Simulation summary

Formula	Symmetry	System	Method	Remark	Result
In2GaAlO6	R3	-	DFT-PBEsol	-	lowest q = 0 optical phonon frequency ν_opt (minus sign if imaginary) 138.2 cm^-1; ⟨ε∞⟩ 4.434; n_avg (long-wavelength limit, mean over directions) 2.106; linear birefringence (e-ray index minus o-ray index) -0.069
HfPd intermetallic	Cmcm	on the lattice of HfAl	PET-OMAD-S (machine-learned potential)	-	lowest q = 0 optical phonon frequency ν_opt (minus sign if imaginary) 84.44 cm^-1
Cs2ScTa2O8	P4/mmm	-	SevenNet-0 (machine-learned potential)	-	lowest q = 0 optical phonon frequency ν_opt (minus sign if imaginary) -257.4 cm^-1
MgCdZn2O4 (magnesium cadmium zinc oxide)	Amm2	-0.8% uniaxial strain along [010]	PET-OMat-S (machine-learned potential)	-	lowest q = 0 optical phonon frequency ν_opt (minus sign if imaginary) 51.45 cm^-1
Th2Cu intermetallic	I4/mcm	-	MACE-MPA-0 (machine-learned potential)	-	lowest q = 0 optical phonon frequency ν_opt (minus sign if imaginary) 40.86 cm^-1
RuCoSi4 (ruthenium cobalt silicide)	R-3m	-	MACE-MPA-0 (machine-learned potential)	doubtful: it relaxed to a cell whose proportions differ from the given one's by over 8%	lowest q = 0 optical phonon frequency ν_opt (minus sign if imaginary) 85.95 cm^-1
ordered K0.5Li0.5Te	P6_3/mmc	at 2 GPa	PET-OMAD-S (machine-learned potential)	-	lowest q = 0 optical phonon frequency ν_opt (minus sign if imaginary) -28.48 cm^-1
MgHgTe2	R3m	-	DFT (r2SCAN)	-	lowest q = 0 optical phonon frequency ν_opt (minus sign if imaginary) 27.93 cm^-1
gallium(III) antimonide-I	-	+4.5% biaxial strain in the (001) plane, other dimensions held	vdW-DF2	-	lowest q = 0 optical phonon frequency ν_opt (minus sign if imaginary) 159.4 cm^-1
AlBNP	P3m1	-2% biaxial strain in the (0001) plane	DFT-PBE	-	lowest q = 0 optical phonon frequency ν_opt (minus sign if imaginary) 186.0 cm^-1; ⟨ε∞⟩ 7.393; n_avg (long-wavelength limit, mean over directions) 2.719
FeNiO2	P3m1	-	SevenNet-0 (machine-learned potential)	-	lowest q = 0 optical phonon frequency ν_opt (minus sign if imaginary) -100.2 cm^-1
Li2SrGa2 intermetallic	I4/mmm	+3% biaxial strain in the (001) plane	DFT-PBE	-	lowest q = 0 optical phonon frequency ν_opt (minus sign if imaginary) 67.74 cm^-1